First-principles data

Crystal, Symmetry, Functional, Average partial charge on sodium by Bader partitioning [e], Average partial charge on manganese by Bader partitioning [e], Average partial charge on sulfur by Bader partitioning [e]
NaMnS2, Pmn21, r2SCAN, 0.86, 1.34, -1.10